{"formula": "monoclinic Zr2Sn6S11BrTe4", "sg": "Cm", "xc": "HSE12", "electronic density of states near the Fermi level (within about 0.4 eV) [states/eV per atom]": 0.177}